Computed values

formula; symmetry; system; method; remark; energy of formation [eV]
Ca3Pt6PdB2; C2/m; neutral Pt vacancy (12-fold site), 36-atom cell, from the pure elements; r²SCAN; -; 2.40
La2Ni4GaSi3; P-4m2, #115; neutral V_{Si} (4-fold site), 30-atom cell, chemical potentials of the pure elements; HSE06; doubtful: it includes the strain energy of another functional's geometry; 2.70
Ti3Au2In; P4/mmm, #123; neutral In_{i}, 24-atom cell, chemical potentials of the pure elements; r²SCAN; doubtful: two programs disagree under PBEsol; 3.58
CaAlF6; Fm-3m, #225; neutral V_{F}, 32-atom cell, chemical potentials of the pure elements; PBEsol; -; 0.20
In3Ga3S8; Imm2, #44; neutral V_{In} (6-fold site), 28-atom cell, chemical potentials of the pure elements; r²SCAN; -; 0.14
Cd4SeTe3; Pc, #7; neutral V_{Te} (site 2 of 3), 32-atom cell, chemical potentials of the pure elements; HSE06; doubtful: it includes the strain energy of another functional's geometry; 2.58
Ti3CuAl2; P2/m, #10; neutral Al_{Cu}, 24-atom cell, chemical potentials of the pure elements; HSE06; doubtful: it includes the strain energy of another functional's geometry; -0.99
Lu4B3C4; P2/m, #10; neutral V_{Lu} (5-fold site), 44-atom cell, chemical potentials of the pure elements; OFR2; doubtful: it includes the strain energy of another functional's geometry; 5.57
Ba2Pd6SiP; R-3m, #166; neutral C_{i}, 30-atom cell, chemical potentials of the pure elements; PBEsol; -; 2.11
Ca2CoWO6; P21/c, #14; neutral V_{W}, 40-atom cell, chemical potentials of the pure elements; BEEF-vdW; doubtful: it includes the strain energy of another functional's geometry; 7.61
CaLaTi2O6; R32, #155; neutral Ca_{La}, 40-atom cell, chemical potentials of the pure elements; SevenNet-0 (machine-learned potential); -; 0.48
HfTiV2Se8; -; neutral Vac_{Se} (next to 2 Hf and 1 V) in a sheet, 36-atom cell, chemical potentials of the pure elements; PET-OMat-S (machine-learned potential); -; 1.54